Computed values

boron at a Σ5 (001) twist grain boundary in face-centered cubic copper, interstitial impurity, 1.56 impurity atoms per nm² by LAK + Landauer transport (remark: the same calculation in r2SCAN missed its lab check on pure metals' clean boundaries; the solute changed the boundary's structure; may not be converged) -> increase in resistance-area product over the clean boundary 0.042 fΩ m², resistance-area product 0.198 fΩ m², average probability of electron reflection 18.0 %, G/A (Landauer) 0.9058 ×10¹⁵ S/m²
(101) surface of α-cristobalite SiO2 with 4.9 Q³ silanols/nm², band of the bend of OH bonded to Si (mixed with the Si-O stretch of OH bonded to Si; the 2nd highest in wavenumber of 3 such; one mode per cell) at the reacting site before the step Sn-O-H* + HfCl4 → Sn-O-HfCl3* + HCl (earlier: SnCl4 binds at O-H and loses Cl as HCl, then H2O replaces the grafted group's Cl with OH, releasing HCl (three times)), 1.6 nm² surface cell by GGA-PBEsol (remark: such values missed their lab check in r2SCAN+rVV10) -> harmonic vibrational frequency 994 cm-1
regular Hf–O bond near the interface of orthorhombic-phase Hf0.5Zr0.5O2(100) on amorphous SiO2, 0.2 Å into the orthorhombic Hf0.5Zr0.5O2 from interface 1, total charge 0, reaction: among the atoms of Hf-O + HF, a step that breaks Zr-O, Hf-O, Hf-O, Hf-O, Si-O and F-H and forms Zr-O, Hf-O, Hf-O, Si-F and O-H by HISS (remark: one path at one site in one model; a more direct path may be much lower; an end point may not be fully relaxed; not checked against measurements) -> saddle-point energy relative to the neutral site and HF at infinite separation 1.28 eV
polar o-phase (Pca21) ZrO2 (011) film with 12 layers of metal ions and vacuum on both sides, polar axis along c, 3 H2O adsorbed on each surface and 1 H⁺ transferred from the positive to the negative surface per 38 Å² cell by r2SCAN on r2SCAN+rVV10 geometries (remark: not checked against measurements; some molecules are loosely bound and turn easily; sensitive to the arrangement of H) -> vacuum level of the positively polarized surface relative to the negatively polarized surface -0.58 eV
amorphous In-Ga-O with In:Ga = 2:1, O atom (bonded to 2 In and 2 Ga; 2.51 Å from the defect) at an O vacancy holding two H (charge 0; as two H on metals; the missing O was bonded to 1 In and 2 Ga; nearest metals Ga at 1.9 Å, Ga at 2.0 Å, In at 2.5 Å, In at 3.1 Å and In at 3.3 Å) by r²SCAN (remark: not checked against measurements; a learned potential made the glass; with the core hole its sign may differ) -> O 1s binding energy shift without final-state effects, relative to the O average in the defect-free film 0.54 eV, initial-state contribution to the O 1s binding energy shift, referenced to the same atom with no defect present 0.10 eV
amorphous In-Ga-Zn-O (In:Ga:Zn = 4:1:1), O atom (bonded to 4 In at 2.08 to 2.47 Å), defect-free, melt-quenched sample 7 by LAK on r2SCAN geometries (remark: such values missed their lab check; a learned potential made the glass) -> ¹⁷O NMR quadrupolar coupling parameter C_Q -2.28 MHz
alpha-Al2O3 (R-3c), Na on Al's site, charge +1, spin 3/2, about C3 symmetry, nucleus: O with 4 Al at 1.84 to 2.04 Å, 2.77 Å from the atom with the most spin, mean of 3 alike by HSE (remark: the ground state is unsure) -> integrated p spin density inside the atomic PAW sphere 0.019 electrons
Ruddlesden-Popper phase Sr4Ti3O10 with 1 Ba substituted for Sr in a cell of 2 formula units, stress-free, space group Amm2, the ideal Ruddlesden-Popper cell's axes a ≤ b, single domain at 0 K and fixed strain by DFT-LDA (remark: the same calculation in r2SCAN+rVV10 missed its lab check; functionals disagree over twofold along one direction) -> average static dielectric constant 164, zero-frequency relative permittivity along a 227, b-axis static k value 227, c-axis static κ 36.5